First-principles data

amorphous SiO2 with 4.1 OH per nm², band of the Si-O stretch of O bonded to Hf and Si (mixed with the Si-O stretch of OH bonded to Si; the lower in wavenumber of 2 such; 4 modes per cell) at the reacting site after the step O-H* + (O)2Hf(C5H5)(NMe2)* → (O)3Hf(C5H5)* + HNMe2 (earlier: HfCp(NMe2)3 binds at O-H and loses NMe2 as HNMe2, then the grafted group loses NMe2 as HNMe2 to another O-H), 1.5 nm² cell by r2SCAN+rVV10 (remark: not checked against measurements; one small patch, and a learned potential made the glass; the product may have lower forms) => infrared intensity I⊥ (per cell, field perpendicular to the surface plane) 110 km/mol